Compound, Symmetry, Case, Method, Remark, Result
added Ru atom in a-Sc₂O₃, -, "charge state +2, averaged over the lowest-energy site in each cell", r2SCAN, this method missed its lab check; a learned potential made the glass, nearest-neighbor distance of Ru 2.01 Å
rhombohedral LaAlO3, R-3c, "As on La's site, in the growth that favours it most, with chemical potentials relative to the elements of 0 eV for As and -6.29 eV for La", r²SCAN with HSE06 band edges, not checked against measurements, formation energy at the VBM for charge state +2 0.34 eV; formation energy at the VBM for charge state +1 1.25 eV; formation energy at the VBM for charge state 0 2.01 eV; formation energy at the VBM for charge state -1 5.98 eV; formation energy at the VBM for charge state -2 10.53 eV; formation energy ΔE_f with the Fermi level at the center of the bandgap 2.01 eV
CH₃C(N)NC* → CH₂C(N)NC* + H* on Al/Ru-terminated RuAl(110), -, -, harmonic transition-state theory on RPBE//rev-vdW-DF2, -, "log10 of the forward rate constant in s⁻¹ at 200 °C 0.6; log10 of the forward rate constant in s⁻¹ at 300 °C 2.6; log10 of the forward rate constant in s⁻¹ at 400 °C 4.0; log₁₀(k_−1/s⁻¹), reverse step, per site with θ = 1 for each reacting adsorbate, T = 300 °C 6.2"
m-zirconium dioxide, -, "Sr atom occupying a Zr lattice site, charge -1, spin 1/2, about C1 symmetry, nucleus: Zr with 7 O at 1.98 to 2.34 Å, 2.11 Å from the atom with the most spin", PBEsol on HSE06 geometries, this charge is never the stable one, quadrupolar coupling constant of ⁹¹Zr -42.1 MHz; atomic spin population (Voronoi partitioning) -0.010 electrons
Mn at the Σ7 (321) symmetric tilt boundary with a [1̄11] tilt axis in bcc molybdenum, -, "on Mo sites, solute coverage 1.08 atoms/nm²", r²SCAN + Landauer transport, this method missed its lab check on pure metals' clean boundaries; the functionals differ widely on the added resistance; what a magnetic solute adds depends strongly on the functional; the functionals differ on the solute's moment; may not be converged, spin-up areal resistance 1.68 fΩ m²; specific resistance of the spin-down channel 1.66 fΩ m²
amorphous indium zinc oxide with an atomic In:Zn ratio of 1:5, -, "O atom (bonded to 4 Zn; 3.95 Å from the defect) at an O vacancy (charge +2; the missing O was bonded to 2 In and 2 Zn; nearest metals Zn at 2.3 Å, Zn at 2.4 Å, In at 2.4 Å, In at 2.7 Å and Zn at 2.9 Å)", LAK on r²SCAN geometries, such values missed their lab check; a learned potential made the glass, C_Q(¹⁷O) -1.84 MHz
P(CH₃)₂ adsorbed on Al/Cu-terminated η2-CuAl (001) (b < c < a axis convention), -, -, RPBE//rev-vdW-DF2, the same calculation in rev-vdW-DF2 missed its lab check, "ΔE_f (vs. CH₄(g), PH₃(g), H₂(g)) 0.25 eV"
diamond cubic Si, Fd-3m, "Bi on Si's site next to C on Si's site, charge 0, spin 1/2, about C3v symmetry, nucleus: Bi with 1 C at 2.60 Å and 3 Si at 2.65 Å, part of the defect, 2.6 Å from the atom with the most spin", HSE06, the isotropic part lacks core polarization, smallest-magnitude principal value of the ²⁰⁹Bi hyperfine tensor 7212 MHz; intermediate-magnitude principal value of the ²⁰⁹Bi hyperfine tensor 7212 MHz; largest-magnitude principal value of the ²⁰⁹Bi hyperfine tensor 7292 MHz
hydrolysis of the Si–C bond in SiF₃-CH₂Si(OH)₃ (a cluster model of SiC or SiCO) by water in aqueous solution, -, "3 additional explicit water molecules, pure water, associative pathway, not the lowest one found", LC-ωPBE-D3(BJ)/SMD//B3LYP-D4, this method missed its lab check, "ΔG‡(25 °C, largest rise from reactants or any earlier minimum) 162.2 kJ mol⁻¹"
"Pca2₁ Hf₀.₅Zr₀.₅O₂ with 3.12% Zn on cation sites, compensated by vacancies on 1.56% of O sites", -, "-2% biaxial strain relative to the polar phase's (001) plane, lowest-energy orientation for this phase, one Zr₁₆Hf₁₅ZnO₆₃ SQS cell", LDA, not checked against measurements, energy relative to the polar orthorhombic Pca2_1 film -25.1 meV per formula unit
amorphous indium gallium oxide with an atomic In:Ga ratio of 3:1, -, "Ga atom (bonded to 5 O at 1.85 to 2.05 Å), sample 5, generated by quenching, no defect introduced", HSE06 on r²SCAN geometries, "such values missed their lab check; a learned potential made the glass; the sign means little, as η is near 1", ⁷¹Ga QCC (C_Q) 6.5 MHz
"a-HfO₂ with OH at 6.7 per nm², then bromine-substituted (Br for OH, 1.7 per nm²)", -, "recoil ejection of HfBr from the surface, HfBr launched as a whole along the outward normal, its Hf having 5 bonds to surface O and lying 2.58 Å below the outermost atom, 1.19 nm² surface cell, T = 0 K", r²SCAN molecular dynamics, "not checked against measurements; may be off, as the trajectory didn't conserve energy well; a learned potential made the glass; the threshold for a recoil of one of its atoms alone could be quite different", "ejection threshold energy, Hf leaving as HfBrO(OH)₂ 16.2 eV"
Li adatom defect on a suspended 1T-HfS₂ monolayer, -, -, HSE06, "a shallow level, mostly set by the cell's size; depends on the cell's size; such values missed their lab check", transition level ε(+/0) measured from the VBM 1.92 eV; transition level ε(+/0) measured down from the CBM 0.27 eV; ε(+1/0) − E_vac -5.14 eV
the gas-phase protolysis Hf(CH3O)(OH)3 + H2O → Hf(OH)4 + CH3OH, -, -, transition-state theory with Eckart tunneling on ωB97M-V//ωB97X-D3(BJ), "this method missed its lab check on rates; overstated, as the saddle lies below the reactants", "log10 k at 100 °C (high-pressure limit, k in cm³ molecule⁻¹ s⁻¹) -13.7; log10 k at 200 °C (high-pressure limit, k in cm³ molecule⁻¹ s⁻¹) -13.8; log10 k at 300 °C (high-pressure limit, k in cm³ molecule⁻¹ s⁻¹) -13.8; log10 k at 400 °C (high-pressure limit, k in cm³ molecule⁻¹ s⁻¹) -13.8"
SiHC(CH3)(NCH3)2 adsorbed on Ni/Si-terminated NiSi(010) (axes b < a < c), -, -, r²SCAN+rVV10//rev-vdW-DF2, the same calculation in rev-vdW-DF2 missed its lab check, "formation energy ΔE_f with respect to gaseous CH₄, NH₃, SiH₄ and H₂ 2.63 eV"
the reaction Rh(EtCp)(chd)* + O* → Rh(chd)* + cyclo[C(CH2CH3)(O)CHCHCHCH]* on Rh(211), -, "chd: 1,3-cyclohexadiene", harmonic transition-state theory on optB88-vdW//rev-vdW-DF2, "the same calculation in rev-vdW-DF2 missed its lab check on barriers; an adsorbate's ring lies on the surface, and has nearly left its metal; a much lower path may exist; only an estimate, as no saddle converged", "log10 of the forward rate constant in s⁻¹ at 200 °C, per site at unit coverages -12.8; log10 of the forward rate constant in s⁻¹ at 300 °C, per site at unit coverages -8.2; log10 of the forward rate constant in s⁻¹ at 400 °C, per site at unit coverages -4.9"
tetragonal BaTiO₃ (BTO), No. 99, "brittle cleavage parallel to the (001) crystallographic plane, tetragonal perovskite, separation between atomic layers 1.97 Å apart, one side ending in O, the other in Ba", r2SCAN, "in r2SCAN the structure is unstable, or nearly so, even before it's strained", areal density of broken bonds 25.4 per nm²
the reaction AlH(CH3)2* → Al(CH3)2* + H* on Al/Ir-terminated IrAl(110) precovered with 7.8 CH3 per nm², -, 1.02 nm² cell, harmonic transition-state theory on RPBE//rev-vdW-DF2, "an adsorbed state may be short-lived; the surface itself rearranges; the layer rearranges into a higher form than its reference, and a lower one may exist", "log₁₀(k_−1/s⁻¹), reverse step, per site with θ = 1 for each reacting adsorbate, T = 300 °C -0.1"
adsorbate-free Ni(111), -, "surface Ni atom (bonded to 9 Ni, and to C and Co of the adsorbate; 0.1 Å above the adsorbate-free surface's top heavy atom) beside the adsorbed product of the step CoCp(CO)2 → Co(C5H5)(CO)* + CO*, adsorbed at an areal density of 1.20/nm²", r²SCAN ΔSCF on r²SCAN+rVV10 geometries, "its lab check passed, but had no case like this; its calibration, in a metal, may not carry over; the product may have lower forms; about the mean of a spin-split line", "Ni 2p3/2 binding energy (referenced to the Fermi level, calibrated to one measured line) 852.21 eV"
amorphous In2O3, -, "O atom (bonded to 3 In; 1.52 Å from the defect) at interstitial H (charge +1; as a hydroxyl; nearest metals In at 2.6 Å, In at 2.7 Å, In at 2.7 Å, In at 2.9 Å and In at 2.9 Å)", r2SCAN, such values missed their lab check; a learned potential made the glass, C_Q(¹⁷O) 3.15 MHz; η_Q 0.38
adsorbate-free Ta(110), -, "surface Ta atom (bonded to H and 10 Ta; level with the adsorbate-free surface's top heavy atom; one of 4 alike) beside the adsorbed product of the step SiH3* → SiH2* + H* (earlier: SiH4 dissociates at its bond to H), adsorbed at an areal density of 0.81/nm²", r²SCAN ΔSCF on r²SCAN+rVV10 geometries, "its lab check passed, but had no case like this; the product may have lower forms", "Ta 4f7/2 binding energy (referenced to the Fermi level, calibrated to one measured line) 21.91 eV; ΔBE(Ta 4f7/2) vs. the substrate peak 0.34 eV; initial-state term of ΔE_B(Ta 4f7/2) relative to the substrate line 0.45 eV; relaxation contribution to the Ta 4f7/2 chemical shift with respect to the substrate peak -0.11 eV"
gaseous CuOI, -, -, r²SCAN-D4//ωB97X-D3(BJ), "the singlet is spin-contaminated, so the true gap may be twice this", S–T gap (E_singlet − E_triplet) 35.7 kJ mol⁻¹
bare Co(0001) substrate, -, "ordered monolayer of the thiol C12H26S (R-SH → RS* + ½ H2, R = dodecyl)", r²SCAN+rVV10 on rev-vdW-DF2 geometries, "not checked against measurements; a small difference, which magnifies errors", "incremental reaction energy per added molecule (3.81 → 4.76 nm⁻², negative if exothermic) -2.4 eV; incremental reaction energy per added molecule (4.76 → 5.44 nm⁻², negative if exothermic) -3.2 eV"
Ge on Hf's site near the interface of amorphous HfO2 on amorphous InGaZn4O7, -, "1.1 Å into the amorphous HfO2 from interface 1, at a site bonded to 5 O, Fermi level at the VBM of amorphous InGaZn4O7, against Ge and hcp Hf", r2SCAN, one site in one model; includes a wider rearrangement of the stack; not checked against measurements, formation energy of the defect with charge q = +2 4.91 eV; formation energy of the defect with charge q = 0 5.33 eV